Computed values

Formula, Symmetry, Case, Theory, Remark, Result
bare Co(0001), -, "N atom (bonded to 3 Co of the surface) of adsorbed atomic N, coverage 1.19 per nm²", RPBE ΔSCF on r2SCAN+rVV10 geometries, not checked against measurements, N 1s BE shift from N with 3 bonded H neighbors in NH3 vapor (WF of the adsorbate-free surface added) -4.22 eV
OsAl, Pm-3m, "vacancy-mediated migration of Rh, on the Al sublattice, in a pair with one Al vacancy", DFT-r2SCAN, "not checked against measurements; a lower, disordered structure isn't counted; in the lowest pair an atom of Os has filled the Al vacancy and left its own site empty", solute–vacancy binding enthalpy at 0 K (positive when the pair is bound) 0.90 eV
the gas-phase dissociative ionization e⁻ + MgH(NiPr2) → MgH⁺ + NiPr2 + 2 e⁻, -, -, CCSD(T)//ωB97X-D3(BJ), not checked against measurements, thermodynamic threshold (T = 0 K) 10.14 eV
"TiN/AlN/TiN stack in short circuit ((0001)-oriented wurtzite film, Ti-terminated (111) electrodes)", -, "8 cation planes thick, rock-salt TiN strained to fit the film, abrupt single-domain model, with 1/3 N removed for each outermost cation at its top interface, polarized toward the top interface", spin-polarized r2SCAN+rVV10 on geometries relaxed without spin, the same calculation in HSE06 missed its lab check; sensitive to spin, Φn (P pointing away from the interface) 2.29 eV; electron barrier height for polarization directed toward the interface 1.91 eV; depth of the valence-band maximum below the electrode Fermi level (P away from the interface) 2.64 eV; hole Schottky barrier height with polarization pointing toward the interface 3.02 eV
HMe-amd adsorbed on Al-terminated NiAl(100), -, "HMe-amd: N,N'-dimethylacetamidine", optB88-vdW//rev-vdW-DF2, the same calculation in rev-vdW-DF2 missed its lab check on binding energies, harmonic Gibbs free energy of adsorption at 10 Pa and 200 °C -1.70 eV; harmonic Gibbs free energy of adsorption at 10 Pa and 300 °C -1.37 eV; harmonic Gibbs free energy of adsorption at 10 Pa and 400 °C -1.05 eV
amorphous InGaZnO4 cooled from the melt at 3 K/ps, -, "O atom (bonded to 1 In and 2 Ga; to 2 In and 2 Ga without the defect; 3.39 Å from the defect) at interstitial H (charge -1; as a hydroxyl; nearest metals Ga at 2.4 Å, Zn at 2.4 Å, In at 2.5 Å, In at 2.8 Å and Ga at 3.3 Å)", DFT-r2SCAN, "not checked against measurements; a learned potential made the glass; it may ionize in a larger cell; metals trap two of the electrons, and in HSE06 such forms are almost never as stable as charge +1; includes a lasting rearrangement of the glass; without the cell's charged background, about 0.2 eV higher per unit of positive charge; with the core hole its sign may differ", "ΔEB(O 1s, initial state) with respect to the pristine-film O average -0.43 eV; initial-state oxygen 1s core-electron binding energy minus that of the same atom without the defect -0.86 eV"
rutile TiO2, -, "Au atom occupying a Ti lattice site, total magnetic moment 0 μB for q = -1 and 1 μB for q = -2", DFT-r2SCAN, depends on the cell's size; a lower state was found; this method missed its lab check, (−/2−) defect level above the top of the valence band 1.62 eV; (−/2−) defect level below the bottom of the conduction band 0.60 eV
isolated slab with 8 metal-atom layers built from bulk ferroelectric Pca21 Hf0.5Zr0.5O2 in the (011) orientation, -, "Ps along c, interleaved Hf and Zr atomic layers, nothing adsorbed", r2SCAN+rVV10, not checked against measurements; includes the effect of the field from its faces' net charge; it may have no barrier to the lower form; only metastable, "half the slab's total excess 2D stress along the 5.25 Å lattice vector (tensile positive) -2.23 N/m; surface excess stress per side of the slab, at right angles to the 5.25 Å cell axis (negative if compressive) 1.83 N/m; magnitude of the excess stress σxy per face (x along the 5.25 Å cell edge) 2.27 N/m"
a 4-layer stack of GaSe in AbbA BccB CbbC BccB stacking, -, "sites lettered from the bottom, anions in capitals", r2SCAN+rVV10, not checked against measurements, site-averaged electrostatic potential difference φ_2 − φ_1 (layers indexed bottom to top) -11.3 mV; number of electrons transferred per unit area from layer 1 to layer 2 above it 0.59 ×10¹² cm⁻²; site-averaged electrostatic potential difference φ_3 − φ_2 (layers indexed bottom to top) 1.5 mV; number of electrons transferred per unit area from layer 2 to layer 3 above it -0.01 ×10¹² cm⁻²; site-averaged electrostatic potential difference φ_4 − φ_3 (layers indexed bottom to top) -7.8 mV; number of electrons transferred per unit area from layer 3 to layer 4 above it 0.09 ×10¹² cm⁻²
"hydroxylated monoclinic ZrO2(001), with 7.5 bridging OH per nm²", -, "band of the O-H stretch of weakly hydrogen-bonded OH bonded to two Zr (2 modes per cell) at the reacting site after the step O-H* + HfCl4 → O-HfCl3* + HCl, 1.1 nm² cell", DFT-PBEsol, "not checked against measurements; the product may have lower forms; rough, from few k-points", sum of the two in-plane components of the infrared intensity per cell 990 km/mol
amorphous In-Ga-Zn-O (In:Ga:Zn = 1:2:1), -, "O atom (bonded to 2 In, 1 Ga and 1 Zn; 2.69 Å from the defect) at an O vacancy holding one H (charge -1; as H on metal; the missing O was bonded to 1 In, 1 Ga and 1 Zn; nearest metals In at 1.6 Å, Zn at 1.9 Å, Ga at 2.1 Å, Ga at 3.1 Å and Ga at 3.3 Å)", DFT-r2SCAN, "such values missed their lab check; a learned potential made the glass; it may ionize in a larger cell; metals trap two of the electrons, and in HSE06 such forms are almost never as stable as charge +1; includes a lasting rearrangement of the glass", ¹⁷O NMR quadrupolar coupling parameter C_Q 5.05 MHz; electric field gradient asymmetry parameter 0.15
hexagonal GaN, -, "complex of interstitial F and an In atom occupying a Ga lattice site, charge 0, spin 1/2, about C1 symmetry, nucleus: N with 3 Ga at 1.90 to 1.99 Å and 1 F at 2.19 Å, with the most spin", PBEsol on HSE06 geometries, this charge is never the stable one, a_iso(¹⁴N) 24.9 MHz; ¹⁴N anisotropic hyperfine constant b (A∥ = a + 2b) 35.4 MHz; CQ(¹⁴N) 3.49 MHz; spin-up minus spin-down electron count in the atom's Voronoi cell 0.750 electrons
α-Al2O3(0001) bearing 15.3 bridging OH per nm² (hydroxylated), -, "reaction O-H* + O-Zr(NEtMe)3* → (O)2Zr(NEtMe)2* + HNEtMe (later ligand exchange; following O-H* + Zr(NEtMe)4 → O-Zr(NEtMe)3* + HNEtMe; the grafted Zr is bonded to one O and two OH of the surface), in-plane supercell area of 1.37 nm²", HSE06-D3(BJ)//r2SCAN+rVV10, "r2SCAN+rVV10 missed its lab check on barriers; the path ends above the lowest product, and the step's own rise may be far lower", "largest energy rise from any state to any later state along the reaction coordinate, including product desorption 0.90 eV"
amorphous In-Ga-Zn-O (In:Ga:Zn = 3:2:1), -, "O atom (bonded to 3 In and 1 Ga at 1.86 to 2.40 Å), pristine, quenched model 5", r2SCAN with semicore states, such values missed their lab check; a learned potential made the glass, ¹⁷O NMR quadrupolar coupling parameter C_Q 2.59 MHz
zircon-type ZrSiO4, -, "complex of a Zr monovacancy and a F atom occupying an O lattice site, charge 0, spin 1/2, about C1 symmetry, nucleus: O with 1 Si at 1.69 Å and 1 Zr at 2.41 Å, with the most spin", PBEsol on HSE06 geometries, this charge is never the stable one, "isotropic hyperfine parameter a for ¹⁷O -17.5 MHz; axial component of the ¹⁷O hyperfine tensor, (A∥ − A_iso)/2 -93.4 MHz; eQV_zz/h at the ¹⁷O nucleus -9.67 MHz; spin-up minus spin-down electron count in the atom's Voronoi cell 0.645 electrons"
wurtzite AlN(0001) slab between two NiAl(110) contacts held at equal potential, -, "8 cation planes thick, CsCl-type NiAl strained to fit the film, abrupt single-domain model, polarized from bottom to top, with one N moved from the film's outermost layer into the electrode at the bottom interface, one per 42 Å², neutral cell, planes counted from the interface that the polarization points away from", r2SCAN+rVV10, not checked against measurements; the electrode is strained by up to 6.0%; an electrode reconstructed, defect-induced Δ(E_band − EF) in cation plane 1 -0.12 eV; defect-induced Δ(E_band − EF) in cation plane 2 0.17 eV; defect-induced Δ(E_band − EF) in cation plane 3 0.17 eV; defect-induced Δ(E_band − EF) in cation plane 4 0.14 eV; defect-induced Δ(E_band − EF) in cation plane 5 0.10 eV; defect-induced Δ(E_band − EF) in cation plane 6 0.07 eV
α-cristobalite SiO2(101) with 4.9 OCH3 per nm², -, "N atom (in NH2; bonded to 2 H, and to C of the surface; accepting an H bond from O, donating an H bond to O) of reacted NH3 (split into CH5N (with CH3 from the slab, with no bond to the surface) and H (on O)), coverage 0.61 per nm²", r2SCAN ΔSCF on r2SCAN+rVV10 geometries, "its lab check passed, but had no case like this; other products may be lower", "EB(N 1s) (adsorbate-free surface E_vac = 0, calibrated to one experimental line) 404.41 eV"
"O-covered GaAs(110) at a coverage of 4.4 O atoms/nm², starting from the clean surface", -, "reaction 1/2 O2(g) → O(surface), surface area of 1.35 nm² per cell", HSE06//r2SCAN+rVV10, "r2SCAN+rVV10 missed its lab check on metals; a rebuilt layer, which a real surface needn't reach", mean reaction energy between zero coverage and this coverage -2.40 eV; average ΔE of reaction over the coverage range from 2.2 per nm² to the present coverage -2.45 eV
the gas-phase ligand exchange Ir(Me-amd)(CO)2 + Al(CH3)3 → Ir(CH3)(CO)2 + Al(Me-amd)(CH3)2, -, "Me-amd: N,N'-dimethylacetamidinate", ωB97M-V//ωB97X-D3(BJ), not checked against measurements, "ΔH_rxn at 298 K 28.0 kJ/mol; reaction Gibbs free energy (T = 100 °C, p = 1 bar) 25.5 kJ/mol; reaction Gibbs free energy (T = 200 °C, p = 1 bar) 23.9 kJ/mol; reaction Gibbs free energy (T = 300 °C, p = 1 bar) 22.0 kJ/mol; reaction Gibbs free energy (T = 400 °C, p = 1 bar) 20.0 kJ/mol"
"indium gallium oxide (amorphous, 1 In per 1 Ga)", -, "Ga atom (neighbours O at 1.83, 1.83 and 1.86 Å; H at 1.56 Å; nearest metal Ga at 3.13 Å; 1.56 Å from the defect) at an O vacancy holding one H (charge +1; as H on metal; the missing O was bonded to 2 In and 2 Ga; nearest metals Ga at 1.6 Å, In at 2.2 Å, In at 2.3 Å, Ga at 2.6 Å and Ga at 3.6 Å)", HSE06 on r2SCAN geometries, such values missed their lab check; a learned potential made the glass, NQCC C_Q for Ga-71 -12.5 MHz; electric field gradient asymmetry parameter 0.57
α-Ga2O3, R-3c, "interstitial Ni, 1 × 10^20 defects per cm^3, each with charge +2 and 2 unpaired electrons, no scattering by free carriers, mean over crystal directions", HSE06 (partly with r2SCAN force constants) + T-matrix and Boltzmann transport, the same calculation in r2SCAN missed its lab check on dopants that give free carriers; the defect's scattering is probably a little low; leaves out scattering by the defect's spin or reorientation, lattice thermal conductivity at 300 K with defect scattering from force-constant changes only (defect mass neglected) 12.1 W/(m K)
reaction Rh(hfac)(CO)2* → Rh(CO)2* + hfac* on Rh(211) precovered with 5.6 CH3 per nm², -, "1.78 nm² cell, hfac: hexafluoroacetylacetonate", harmonic transition-state theory on RPBE//rev-vdW-DF2, "a lower path may have been missed; only an estimate, as no saddle converged; may be too fast, as any rise to the separated fragments isn't counted; DFT didn't follow the whole path", "log10 of the reactive sticking coefficient at 300 °C, neglecting site blocking by the layer -33.4"
a-Al2O3 between two TiN(001) contacts, -, added O atom (bonded to 6 Ti at 2.16 to 2.21 Å; 4.2 Å into the electrode from the electrode's outer plane) at O on N's site (4.2 Å into the electrode from the electrode's outer plane) in a stack, LAK ΔSCF on r2SCAN geometries, "atoms' shifts narrowly missed their lab check; one small model of the interface; the stack has a lower, rebuilt form", "O 1s XPS peak position in binding energy (EF = 0, calibrated to one measured peak) 531.45 eV"
"Ge(100)-(2×1), with one Br on each dimer atom", -, "etch step (*Ge)2(*GeBr)GeBr + F(g) → (*Ge)2GeBrF + *GeBr• (F• breaking the Ge-Ge dimer bond), 1.28 nm² cell", HSE06-D3(BJ)//r2SCAN+rVV10, not checked against measurements, "energy change from the separated reactants to the product -2.56 eV; best-site reaction energy, ΔEr, with the separated reactants as the zero of energy -2.98 eV"